DFT results

1. AlRh2Sc3 in P4/mmm, #123, neutral Rh_Sc (next to 4 Al, 4 Rh and 6 Sc), 24 atoms per supercell, pure elements as reference: vdW-DF-cx (remark: doubtful: it includes the strain energy of another functional's geometry) ΔEf 0.70 eV